HSE06-D3(BJ)//r2SCAN+rVV10 gives the reaction O-H* + MoCl5 → O-MoCl4* + HCl at a full inhibitor layer of FC6H4NH2 (bound by FC6H4NH2 + OH* → C6H5NF* + H2O; 3.6 per nm²) on amorphous Al2O3 with 7.2 OH per nm² (1.11 nm² cell) (remark: not checked against measurements; one patch of a glass that a learned potential made; the slab has a lower form) a reaction energy including product desorption, relative to the separated reactants of -0.07 eV.